DFT results

Crystal  Symmetry  Method  Result
VS2  Fmm2  r2SCAN+U+rVV10 and PBEsol+U  high-frequency dielectric constant 16.6; ε_ionic 0.09; refr. index 4.07; optical anisotropy Δn 1.929; reflectance in the transparent region below the gap 0.367; electronic polarizability 10.8 Å³ per formula unit
OsNaO3  Pnma  HSE06  high-frequency dielectric constant 9.20; refr. index 3.03; optical anisotropy Δn 0.051; reflectance in the transparent region below the gap 0.254; electronic polarizability 9.44 Å³ per formula unit
ScFeBa2O5  P21/m  r2SCAN+U and HSE06  high-frequency dielectric constant 4.01; ε_ionic 16.1; refr. index 2.00; optical anisotropy Δn 0.021; reflectance in the transparent region below the gap 0.112; electronic polarizability 16.7 Å³ per formula unit
Y2GeO4(CO3)  P-1  r²SCAN  high-frequency dielectric constant 3.42; ε_ionic 8.15; refr. index 1.85; optical anisotropy Δn 0.082; reflectance in the transparent region below the gap 0.089; electronic polarizability 14.0 Å³ per formula unit
Pr2O2S  P-3m1  HSE06  high-frequency dielectric constant 4.65; refr. index 2.16; optical anisotropy Δn 0.000; reflectance in the transparent region below the gap 0.134; electronic polarizability 12.6 Å³ per formula unit
Ca5SrSe6  C2/m  r2SCAN and r2SCAN+rVV10  high-frequency dielectric constant 5.05; ε_ionic 5.79; refr. index 2.25; optical anisotropy Δn 0.000; reflectance in the transparent region below the gap 0.147; electronic polarizability 43.7 Å³ per formula unit
C5H4O4  Cmcm  r2SCAN and r2SCAN+rVV10  high-frequency dielectric constant 2.46; ε_ionic 0.70; refr. index 1.57; optical anisotropy Δn 0.210; reflectance in the transparent region below the gap 0.049; electronic polarizability 9.95 Å³ per formula unit
HfZn2O4  C2/m  HSE06  high-frequency dielectric constant 3.62; refr. index 1.90; optical anisotropy Δn 0.082; reflectance in the transparent region below the gap 0.097; electronic polarizability 9.91 Å³ per formula unit
Ba5P4  Pnma  HSE06  high-frequency dielectric constant 7.78; refr. index 2.79; optical anisotropy Δn 0.042; reflectance in the transparent region below the gap 0.223; electronic polarizability 48.0 Å³ per formula unit
ZnCu2SiSe3S  Cm  r²SCAN  high-frequency dielectric constant 7.90; ε_ionic 2.37; refr. index 2.81; optical anisotropy Δn 0.117; reflectance in the transparent region below the gap 0.226; electronic polarizability 27.0 Å³ per formula unit
orthorhombic Nb2Ni4O9  Pbcn  r2SCAN+U and HSE06  high-frequency dielectric constant 4.83; ε_ionic 9.81; refr. index 2.20; optical anisotropy Δn 0.064; reflectance in the transparent region below the gap 0.140; electronic polarizability 21.3 Å³ per formula unit
VNbSr2O6  I4/m  HSE06  high-frequency dielectric constant 4.89; refr. index 2.21; optical anisotropy Δn 0.013; reflectance in the transparent region below the gap 0.142; electronic polarizability 16.8 Å³ per formula unit
AgLaCaTe3  P21/m  r2SCAN and r2SCAN+rVV10  high-frequency dielectric constant 8.35; ε_ionic 6.86; refr. index 2.89; optical anisotropy Δn 0.251; reflectance in the transparent region below the gap 0.236; electronic polarizability 31.7 Å³ per formula unit
ZrMo2O8  Pmn21  r²SCAN  high-frequency dielectric constant 3.46; ε_ionic 8.35; refr. index 1.86; optical anisotropy Δn 0.065; reflectance in the transparent region below the gap 0.091; electronic polarizability 21.5 Å³ per formula unit
NdPdBi  F-43m  HSE06  high-frequency dielectric constant 18.2; refr. index 4.26; optical anisotropy Δn 0.000; reflectance in the transparent region below the gap 0.384; electronic polarizability 15.9 Å³ per formula unit
α-AlCaF5  -  r²SCAN  high-frequency dielectric constant 1.96; ε_ionic 3.73; refr. index 1.40; optical anisotropy Δn 0.005; reflectance in the transparent region below the gap 0.028; electronic polarizability 5.27 Å³ per formula unit